Simulation summary

At the transition-state theory on rev-vdW-DF2//r2SCAN+rVV10 (no better than guessing on published processes) level, the initial uptake of HfCl4 after the inhibitor ethanol (100 Pa; a full layer wherever it stays) on bare TiN(100) versus amorphous SiO2 with 4.1 OH per nm² (P_prec = 10 Pa) (remark: this method missed its lab check on sticking probabilities; first steps on ideal surfaces, not a film's selectivity; one patch of a glass that a learned potential made; the slab has a lower form; this approach missed its lab check on selectivity; uptake on TiN(100) is rough) shows a decades of uptake selectivity, TiN(100) over SiO2, at 150 °C of -18.8, a decades of uptake selectivity, TiN(100) over SiO2, at 250 °C of -15.6 and a decades of uptake selectivity, TiN(100) over SiO2, at 350 °C of -13.7.